crystal & space group & case & functional & result \\
\hline
potassium silver titanium selenide (K$_2$Ag$_2$TiSe$_4$) & C222, #21 & neutral Se$_{\mathrm{Ag}}$ center (site 2 of 2), calculated in a cell of 36 atoms & SOGGA & total spin magnetic moment of the cell 0.997 μB; largest local magnetic moment (spin contribution) 0.165 μB \\
hafnium vanadium carbide (HfV$_3$C$_4$) & R$\bar{3}$m, #166 & (11$\bar{2}$0) face, 7.5 Å thick film & DFT (r2SCAN) & nearest-neighbor distance averaged over all atoms 2.022 angstrom; distance between the top and bottom atomic planes of the slab 6.273 angstrom; shortest interatomic contact 1.919 angstrom \\
sodium lithium telluride (NaLiTe) & Pnma, #62 & (010) face, 4.6 Å thick film & hybrid DFT (HSE06) & surface energy σ 0.37 J/m2 \\
Zr$_2$Ni$_3$ intermetallic & Cmce, #64 & - & PET-OMat-S (machine-learned potential) & formation energy from the elements -0.40 eV atom⁻¹ \\
tantalum niobium nitride (Ta$_3$Nb$_5$N$_8$) & P$\bar{6}$m2, #187 & - & PET-OMAD-S (machine-learned potential) & C44 197.9 GPa; Hill-averaged Poisson ratio 0.255 \\
TiCuNi4 & R3m & - & EAM (force field) & B$_0$ 132 GPa \\
gadolinium copper germanide (GdCu$_2$Ge$_2$) & I4/mmm, #139 & (100) face, 4.0 Å thick film & hybrid DFT (HSE06) & net magnetic moment μ 1.43 Bohr magnetons per atom \\
zinc chromium aluminum selenide (Zn$_2$Cr$_3$AlSe$_8$) & R$\bar{3}$m, #166 & neutral Cr$_{\mathrm{i}}$ center, 28-atom supercell, referenced to the pure elements & DFT-PBEsol & E$_{form}$ 2.18 eV \\
PtPd$_6$Au$_2$ intermetallic & C2/m, #12 & - & MACE-MPA-0 (machine-learned potential) & B$_0$ 155 GPa \\
Hf$_3$Zr$_2$CN$_4$ & C2/m, #12 & W$_{\mathrm{Zr}}$ center, 1-in-6 replacement & SCAN+rVV10 & DOS near E$_F$ (about ±0.4 eV) 0.300 states/eV per atom \\
TaMo6 & I4/mmm & (100) surface, 4.7 Å film & DFT (r2SCAN) & nearest-neighbor distance averaged over all atoms 2.544 angstrom; distance between the top and bottom atomic planes of the slab 3.047 angstrom; shortest interatomic contact 2.258 angstrom \\
Au3Sn2Bi2 & C2/m & - & DFT (r2SCAN) & calculated energy gap 0.00 eV \\